Calculated properties

rMS-RPBEl gives the (010) surface of Fr2Na3Br5 [C2/m] (9.3 Å film) an electron affinity (EA) of 1.46 eV.

SevenNet-0 (machine-learned potential) predicts that a neutral In vacancy (site 1 of 7) in In7P4As3 [Cm] (42-atom cell, from the pure elements) has a ΔE_f of 2.05 eV.

SevenNet-l3i5 (machine-learned potential) predicts that Sc4Ru3Si [#123] has a bulk modulus of 130 GPa.

r2SCAN predicts that In2TaNbO8 [#5] has a volumetric mass density of 7.180 g/cm³, a nearest-neighbor distance averaged over all atoms of 1.962 Å, an a-axis lattice constant of 9.672 Å, a b-axis length of 11.60 Å, a c lattice constant of 7.097 Å and a cell angle beta (conventional cell) of 132.8 deg.

r2SCAN gives a (10-10) film of Sc3Ga (about 11 Å thick) a vacuum work function of 3.22 eV.

PBEsol predicts that a neutral F vacancy in ScF3 [R-3c] (32-atom cell) has an average outward relaxation of the first-neighbor shell around the defect of -0.031 Å and a largest displacement of a host atom of 0.148 Å.

SevenNet-l3i5 (machine-learned potential) gives a neutral Pd vacancy defect in CsPdTe [#12] (36-site supercell, all Δμ = 0 relative to the elemental phases) a ΔE_f of 0.59 eV.

r2SCAN predicts that a neutral O vacancy (5-fold site) in Sr2HfPtO6 [C2/m] (30-atom cell, from the pure elements) has a ΔE_f of 3.11 eV.

HSE06 gives the (100) surface of TaNi7As2 [I4/mmm] (7.3 Å film) a vacuum work function of 4.50 eV.

PET-OMat-S (machine-learned potential) predicts that an In dopant on a Pb site in Tl2Pb2Se3 [#2] (sublattice concentration 1/8) has an energy of substitution of 0.35 eV.

HSE06 gives a neutral Si vacancy defect in Ba2SiS4 [#11] (28-site supercell) a calculated maximum bandgap in the neighbourhood of the Fermi energy of 2.760 eV and a calculated ε(lowest unoccupied) − ε(highest occupied) of 2.760 eV.

HSE06 gives Mg8Bi(101) surface [#139] (film thickness 12.1 Å) (remark: doubtful: it includes the strain energy of another functional's geometry) a surface energy per unit area of 0.68 J/m^2.

PBEsol predicts that a neutral H interstitial in ordered Rb0.8K0.2I [#71] (30-site supercell) (remark: doubtful: two programs disagree under PBEsol) has a maximum local spin moment of 0.538 Bohr magnetons.

PBEsol predicts that Al2SnTe [I-42d] has a volume per atom of 30.0 Å³/atom.

HSE06 gives ZnTiO3(010) surface [#36] (film thickness 13.7 Å) an electron affinity (EA) of 3.05 eV.

r2SCAN gives Li substituting for Cu in Sr2CuSi2O7 [P-421m] (1 in 4) an a-axis lattice constant of 8.035 Å, a c lattice constant of 5.109 Å, an average bond length at the dopant site (4 nearest neighbors) of 1.963 Å and a per-atom volume change ΔV/V_0 of -1.017 %.